{"formula": "CsNaAu", "sg": "No. 139", "xc": "r2SCAN", "ρλ figure of merit along the worst transport axis [×10⁻¹⁶ Ω m²]": 96.7}
{"formula": "HfNi9Sn2", "sg": "No. 123", "xc": "r2SCAN", "Drude plasma energy ħΩ_p [eV]": 2.26, "v_F,rms [×10⁵ m/s]": 2.75, "electrical resistivity times electron MFP [×10⁻¹⁶ Ω m²]": 30.8, "minimum plasma energy ħω_p [eV]": 2.12, "ω_p,max [eV]": 2.33, "ρλ along the most favorable axis [×10⁻¹⁶ Ω m²]": 28.6}